DFT results

AlCl3 adsorbed on hydroxylated wurtzite ZnO(10-10), with 3.0 terminal OH, 3.0 bridging OH and 3.0 H2O per nm², coverage 0.75 per nm², intact
functional: ωB97M-V//r²SCAN+rVV10
remark: not checked against measurements; counts from the monomer, though the vapour can be largely dimers; a bond of the surface opens
adsorption energy, defined as E(adsorbate/surface) − E(surface) − E(free adsorbate): -2.72 eV